formula  symmetry  case  method  remark  mean electron mass [m_e]  observed
GaSc₂F₉  P3̄m1  -3.6% [0001] uniaxial strain, lateral dimensions fixed  GLLB-SC  -  0.98  -
Rb2CdSnTe4  I-42m  -  HSE06  -  0.36  -
MgNa₄Si₂Se₆  C2  -3% [100] uniaxial strain  MS1  -  0.76  -
Cs6OSe2  P-3m1  on the lattice of Rb6OSe2  MVS  -  0.86  -
Cd4MgSTe4  Cm  -  vdW-DF  -  0.08  -
α-PbO2-type SnO₂  Pbcn  biaxial ε_∥ = -3%, (100) plane  optB88-vdW  -  0.18  unstrained SnO2 (P42/mnm): electron mass = 0.3 m_e (density-of-states)
C₆H₂B₂Cl₂S₄  P1̄  -  r2SCAN+D3(BJ)  doubtful  1.89  -
NiMg₂O₄  Cmmm  -  HSE06  -  0.77  -
ordered Pb₃Cd₂Se₂Te₀.₅S₂.₅  Pm  -  TASK  -  0.21  -
Zn3InAlSe6  R3  -  HSE06  -  0.17  -
TePCl  P3m1  -  PBEsol+D3  -  0.18  -
AlCd₂AgS₄  Aem2  -  r2SCAN  -  0.20  -